compound & symmetry & system & functional & remark & result \\
\hline
AgCd$_2$AlSe$_4$ & I$\bar{4}$2m & Al$_\text{Cd}$ center & a hydrogen-like model (on r2SCAN's band mass) & a hydrogen-like estimate & defect donor level below the conduction band edge 0.02 eV; energy separation between the deepest defect level and the nearest band edge 0.02 eV \\
ordered Sb$_2$Se$_{0.75}$S$_{2.25}$ & P$\bar{1}$ & Na$_\text{i}$ center & r2SCAN+rVV10, against HSE06's band edges & - & defect donor level below the conduction band edge 0.36 eV; acceptor level above the VBM 1.32 eV; energy separation between the deepest defect level and the nearest band edge 0.36 eV \\
Cu$_2$ZnSnSe$_2$S$_2$ & Fmm2 & Fe$_\text{i}$ center & r2SCAN, against HSE06's band edges & - & defect donor level below the conduction band edge 0.08 eV; energy separation between the deepest defect level and the nearest band edge 0.39 eV \\
MgB$_9$N & R$\bar{3}$m & Ge$_\text{N}$ center & r2SCAN, against HSE06's band edges & - & defect donor level below the conduction band edge 1.37 eV; acceptor level above the VBM 1.97 eV; energy separation between the deepest defect level and the nearest band edge 1.00 eV; defect emission peak energy 1.42 eV; classical barrier for nonradiative carrier capture 0.92 eV \\
calcium difluoride & Pnma & N$_\text{i}$ center & r2SCAN, against HSE06's band edges & - & defect donor level below the conduction band edge 6.68 eV; acceptor level above the VBM 5.31 eV; energy separation between the deepest defect level and the nearest band edge 4.71 eV \\
Sr4HfO6 & R-3c & interstitial Cu & r2SCAN, against HSE06's band edges & - & defect donor level below the conduction band edge 0.89 eV; acceptor level above the VBM 4.59 eV; energy separation between the deepest defect level and the nearest band edge 0.90 eV \\
stannite-type Cu$_2$CdSnTe$_4$ & - & Mg$_\text{i}$ center & r2SCAN+rVV10, against HSE06's band edges & - & defect donor level below the conduction band edge 0.08 eV; energy separation between the deepest defect level and the nearest band edge 0.23 eV \\
orthorhombic lead(II) zirconate & - & Sb$_\text{Zr}$ center & r2SCAN, against HSE06's band edges & - & defect donor level below the conduction band edge 1.00 eV; acceptor level above the VBM 2.86 eV; energy separation between the deepest defect level and the nearest band edge 1.00 eV \\
In$_4$SnSe$_4$ & Pa$\bar{3}$ & O$_\text{i}$ center & r2SCAN, against HSE06's band edges & - & defect donor level below the conduction band edge 1.32 eV; energy separation between the deepest defect level and the nearest band edge 0.30 eV \\
ordered AgAlSe$_{1.5}$S$_{0.5}$ & C2 & Sb$_\text{S}$ center & r2SCAN, against HSE06's band edges & - & defect donor level below the conduction band edge 1.90 eV; acceptor level above the VBM 1.62 eV; energy separation between the deepest defect level and the nearest band edge 0.88 eV \\
AcH$_2$I & P$\bar{3}$m1 & Se$_\text{I}$ center & r2SCAN+rVV10, against HSE06's band edges & - & defect donor level below the conduction band edge 1.97 eV; acceptor level above the VBM 1.54 eV; energy separation between the deepest defect level and the nearest band edge 1.54 eV \\
Ca$_6$Sn$_2$O & Fm$\bar{3}$m & Ag$_\text{i}$ center & a hydrogen-like model (on r2SCAN's band mass) & a hydrogen-like estimate & defect donor level below the conduction band edge 0.00 eV; energy separation between the deepest defect level and the nearest band edge 0.00 eV \\
indium(II) sulfide & Pnnm & vanadium-for-In substitution & r2SCAN, against HSE06's band edges & - & defect donor level below the conduction band edge 1.83 eV; acceptor level above the VBM 1.55 eV; energy separation between the deepest defect level and the nearest band edge 0.65 eV \\
Cu$_2$CdGeTe$_2$S$_2$ & C2 & Ni$_\text{i}$ center & r2SCAN, against HSE06's band edges & - & defect donor level below the conduction band edge 0.67 eV; energy separation between the deepest defect level and the nearest band edge 0.37 eV \\
Ga2SiS & I-42d & Si on S's site & r2SCAN, against HSE06's band edges & - & defect donor level below the conduction band edge 1.86 eV; acceptor level above the VBM 0.26 eV; energy separation between the deepest defect level and the nearest band edge 0.93 eV \\
Y$_3$AlO$_6$ & Cmc2$_1$ & O$_\text{i}$ center & r2SCAN, against HSE06's band edges & - & defect donor level below the conduction band edge 5.61 eV; acceptor level above the VBM 2.45 eV; energy separation between the deepest defect level and the nearest band edge 2.45 eV \\